Simulation summary

Crystal & System & Theory & Remark & (+2/+1) charge transition level above the VBM of amorphous InGaZnO4 [eV] \\
\hline
O-vacancy defect near the interface of an amorphous SiO2 film on amorphous InGaZnO4 & distance from interface 1 into the amorphous SiO2: 5.6 Å & TASK & one site in one model; the same calculation in HSE06 missed its lab check & 2.46 \\
O-vacancy defect near the interface of an amorphous Al2O3 film on amorphous InGaZnO4 & distance from interface 1 into the amorphous InGaZnO4: 0.2 Å & TASK & one site in one model; a metastable level in HSE06; the glass itself may hold the carrier; a lower structure may be missing; the same calculation in HSE06 missed its lab check & 2.22 \\